First-principles data

| compound | space group | method | result | observed |
|---|---|---|---|---|
| cubic ZrSnF₆ | #225 | GGA-PBE | mass per unit volume 3.04 g/cm³; formation energy ΔEcp relative to the most competing phases -30 meV atom⁻¹; cohesive energy 5.23 eV per atom | ZrSnF6 (phase not stated): density = 4.21 g/cm³ (298 K) |
| orthorhombic Pa₂Mo₂O₁₁ | #25 | r²SCAN | mass per unit volume 3.86 g/cm³; formation energy ΔEcp relative to the most competing phases 80 meV atom⁻¹; cohesive energy 6.46 eV per atom | - |
| cubic MnTiF₆ (manganese hexafluorotitanate) | #225 | r2SCAN+U | mass per unit volume 2.87 g/cm³; formation energy ΔEcp relative to the most competing phases -62 meV atom⁻¹ | MnTiF6 (VF3 type, R-3c): density = 3.09 g/cm³ (powder, X-ray density) |
| orthorhombic TaMn₆Ir₆ | #65 | r²SCAN | mass per unit volume 14.83 g/cm³; formation energy ΔEcp relative to the most competing phases 37 meV atom⁻¹; cohesive energy 5.87 eV per atom; electronic DOS g(EF) 0.38 per eV per atom | - |
| Mn2FeVO6 | R3 | r2SCAN+U | mass per unit volume 4.94 g/cm³; formation energy ΔEcp relative to the most competing phases 46 meV atom⁻¹ | - |
| rhombohedral La₂GeTe | #166 | r2SCAN+rVV10 | mass per unit volume 6.10 g/cm³; formation energy ΔEcp relative to the most competing phases -10 meV atom⁻¹; cohesive energy 5.25 eV per atom; electronic DOS g(EF) 0.09 per eV per atom | - |
| GdBi2O4(IO3) | Cm | r2SCAN+rVV10 | mass per unit volume 7.87 g/cm³; formation energy ΔEcp relative to the most competing phases 18 meV atom⁻¹; cohesive energy 4.43 eV per atom | - |
| corundum (aluminum oxide) | - | r²SCAN | mass per unit volume 3.99 g/cm³; formation energy ΔEcp relative to the most competing phases -314 meV atom⁻¹; cohesive energy 6.45 eV per atom | density = 3.98 g/cm³ (ceramic, sintered), cohesive energy = 3052 kJ/mol (α, 0 K, from formation enthalpies) |
| monoclinic Na₄NiFe₃O₈ | #12 | r²SCAN | mass per unit volume 4.47 g/cm³; formation energy ΔEcp relative to the most competing phases 52 meV atom⁻¹; cohesive energy 4.50 eV per atom | - |
| cubic RbCo₂F₆ | #216 | HSE06 | mass per unit volume 4.11 g/cm³ | - |
| GaTeI | P3m1 | r²SCAN | mass per unit volume 4.92 g/cm³; formation energy ΔEcp relative to the most competing phases 21 meV atom⁻¹; cohesive energy 2.62 eV per atom | GaTeI (phase not stated): density = 4.75 g/cm³ |
| monoclinic Sr₂FeRuO₆ | #12 | r²SCAN | mass per unit volume 5.91 g/cm³; formation energy ΔEcp relative to the most competing phases -43 meV atom⁻¹ | - |